compound  symmetry  system  functional  remark  result
β-Ga2O3  C2/m  C on O's site next to S on O's site, charge +1, spin 1/2, on the O site with 3 Ga at a mean 1.91 Å and the O site with 3 Ga at a mean 1.91 Å, about C1 symmetry, nucleus: Ga with 5 O at 1.92 to 2.09 Å and 1 S at 2.35 Å, 3.32 Å from the atom with the most spin  DFT-HSE06  this charge is never the stable one  quadrupole coupling eQVzz/h of ⁶⁹Ga 7.24 MHz; field-gradient asymmetry η 0.87; net spin on the atom (in its Voronoi cell) 0.011 electrons; net s spin on the atom (in its PAW sphere) 0.003 electrons; net p spin on the atom (in its PAW sphere) 0.004 electrons; net d spin on the atom (in its PAW sphere) 0.002 electrons
alpha-gallium nitride  -  Mn on the Ga site complexed with a vacant N site (Mn(Ga)–Va(N)), charge +3, spin 2, about Cs symmetry, nucleus: Ga with 4 N at 1.92 to 1.95 Å, 3.26 Å from the atom with the most spin, mean of 2 alike  r2SCAN on HSE06 geometries  -  quadrupole coupling eQVzz/h of ⁶⁹Ga -9.31 MHz; net spin on the atom (in its Voronoi cell) 0.015 electrons